Calculated properties

Calculations on gaseous Hf(NMe2)2(OH)2⁺ (doublet, cation of: bis(dimethylamido)dihydroxohafnium) with ωB97X-D3(BJ) yield a O-Hf-O angle of 126 degrees.

With ωB97X-D3(BJ), we obtain for gaseous HfF2(OH)2⁻ (doublet, anion of: difluorodihydroxohafnium) (remark: the ion is at best metastable) a O-Hf-O angle of 131 degrees.